With DFT (LDA), we obtain for a neutral Nb interstitial in ScAlNb2O8 (Cm) (36-atom cell) (remark: doubtful: the moment doesn't fit the electron count, so bands are partly filled on this k-mesh) a net spin moment of the cell of 0.604 μB and a largest spin moment on one atom of 0.216 μB.
Calculations on a neutral vacant magnesium site in tetragonal B2MgS4 (I4/m) (supercell of 56 atoms) with DFT (LDA) (remark: doubtful) yield a net spin moment of the cell of 0.410 μB and a largest spin moment on one atom of 0.061 μB.
Calculations on Br substituting for Cl in Cu2Te2O5Cl2 (P-4) (1 in 8) with WC (remark: not the ground state) yield a net spin moment of the cell of 6.002 μB and a largest spin moment on one atom of 0.555 μB.
With vdW-DF2, we obtain for a neutral vacant oxygen site in tetragonal CeCuOS (P4/nmm) (supercell of 32 atoms) a net spin moment of the cell of 7.996 μB and a largest spin moment on one atom of 0.934 μB.